First-principles data

Within ωB97M-V//ωB97X-D3(BJ), loss of O⁺ from gas-phase HfOF₂⁺ leaving neutral HfF₂ (remark: not checked against measurements; the spin-orbit correction may lower a closed shell slightly too much) is found to have a dissociation energy at 0 K of 10.33 eV. the gas-phase dissociation V(NEtMe)4⁻ → V(NEtMe)3 + NEtMe⁻ was studied in ωB97M-V//ωB97X-D3(BJ) (remark: not checked against measurements), where its dissociation energy at 0 K equals 2.97 eV. the gas-phase dissociation 1-C6H12⁺ → CH2CHCH2CH2 + C2H5⁺ (parent molecule: 1-hexene) was studied in ωB97M-V//ωB97X-D3(BJ) (remark: not checked against measurements), where its dissociation energy at 0 K equals 2.56 eV. Within ωB97M-V//ωB97X-D3(BJ), the gas-phase dissociation Rh(hfac)(C2H4)⁻ → Rh(C2H4) + hfac⁻ (hfac: hexafluoroacetylacetonato) (remark: not checked against measurements) is found to have a dissociation energy at 0 K of 1.52 eV. Within ωB97M-V//ωB97X-D3(BJ), the gas-phase dissociation FeCpMe(CO)⁻ → FeCp(CO)⁻ + CH3 (remark: not checked against measurements; spin-contaminated) is found to have a dissociation energy at 0 K of 2.29 eV. Within ωB97M-V//ωB97X-D3(BJ), the gas-phase dissociation nBu⁺ (rearranged) → nPr⁺ (rearranged) + CH2 (parent molecule: butyl radical) (remark: not checked against measurements) is found to have a dissociation energy at 0 K of 4.34 eV. the gas-phase dissociation Ti(NH2)(NMe2)2⁺ → Ti(NMe2)2 + NH2⁺ was studied in ωB97M-V//ωB97X-D3(BJ) (remark: not checked against measurements), where its dissociation energy at 0 K equals 9.30 eV. the gas-phase dissociation RhClBr⁻ → RhBr⁻ + Cl was studied in ωB97M-V//ωB97X-D3(BJ) (remark: not checked against measurements), where its dissociation energy at 0 K equals 4.86 eV. the gas-phase dissociation MgCl(OEt)⁻ → MgCl + OEt⁻ was studied in ωB97M-V//ωB97X-D3(BJ) (remark: not checked against measurements), where its dissociation energy at 0 K equals 3.07 eV. loss of O⁺ from gas-phase WO₂S⁺ leaving neutral WOS was studied in ωB97M-V//ωB97X-D3(BJ) (remark: not checked against measurements; a ground state's spin is unsure; spin-contaminated), where its dissociation energy at 0 K equals 10.44 eV. loss of Br⁻ from gaseous RuClBr₃⁻ to give RuClBr₂ was studied in ωB97M-V//ωB97X-D3(BJ) (remark: not checked against measurements; a ground state's spin is unsure), where its dissociation energy at 0 K equals 2.72 eV. Within ωB97M-V//ωB97X-D3(BJ), loss of F⁻ from gaseous SbF₅⁻ to give SbF₄ (remark: not checked against measurements; unsure, as CCSD(T) disagrees) is found to have a dissociation energy at 0 K of 4.06 eV. the gas-phase dissociation InMe3(OH2)⁺ → InMe3⁺ + H2O was studied in ωB97M-V//ωB97X-D3(BJ) (remark: not checked against measurements), where its dissociation energy at 0 K equals 0.92 eV. the gas-phase dissociation InH(OMe)2⁺ (rearranged) → In(OMe)2⁺ + H was studied in ωB97M-V//ωB97X-D3(BJ) (remark: not checked against measurements), where its dissociation energy at 0 K equals 2.11 eV. Within ωB97M-V//ωB97X-D3(BJ), the gas-phase dissociation TiEtCl2⁻ (rearranged) → TiEtCl⁻ (rearranged) + Cl (remark: not checked against measurements; a ground state's spin is unsure) is found to have a dissociation energy at 0 K of 5.62 eV. Within ωB97M-V//ωB97X-D3(BJ), the gas-phase dissociation Se(SiMe3)Cl⁺ → SeCl + SiMe3⁺ (remark: not checked against measurements) is found to have a dissociation energy at 0 K of 1.13 eV. Within ωB97M-V//ωB97X-D3(BJ), the gas-phase dissociation disilazane⁺ → NSi2H6⁺ (rearranged) + H (remark: not checked against measurements) is found to have a dissociation energy at 0 K of 1.14 eV. Within ωB97M-V//ωB97X-D3(BJ), the gas-phase dissociation of the loosely bound SeBr(NH₂)⁻ complex into SeBr⁻ and NH₂ (remark: not checked against measurements) is found to have a dissociation energy at 0 K of 1.96 eV. Within ωB97M-V//ωB97X-D3(BJ), the gas-phase dissociation Al(CH2tBu)Cl2⁻ → Al(CH2tBu)Cl⁻ + Cl (remark: not checked against measurements) is found to have a dissociation energy at 0 K of 4.26 eV. Within ωB97M-V//ωB97X-D3(BJ), the gas-phase dissociation AlMe(OH2)⁺ → AlMe + H2O⁺ (remark: not checked against measurements) is found to have a dissociation energy at 0 K of 6.18 eV. Within ωB97M-V//ωB97X-D3(BJ), the unimolecular decomposition of gaseous Se(OH)⁻ to OH and the atomic anion Se⁻ (remark: not checked against measurements) is found to have a dissociation energy at 0 K of 2.55 eV. the gas-phase dissociation AsH(tBu)⁻ → As(tBu) + H⁻ was studied in ωB97M-V//ωB97X-D3(BJ) (remark: not checked against measurements), where its dissociation energy at 0 K equals 3.25 eV. Within ωB97M-V//ωB97X-D3(BJ), the gas-phase dissociation SiF3(OtBu)⁺ → SiF3⁺ + OtBu (remark: not checked against measurements) is found to have a dissociation energy at 0 K of 4.41 eV. the gas-phase dissociation WF6(NHMe2)⁻ (in loosely held pieces) → WF5(NHMe2)⁻ + F was studied in ωB97M-V//ωB97X-D3(BJ) (remark: not checked against measurements), where its dissociation energy at 0 K equals 4.87 eV.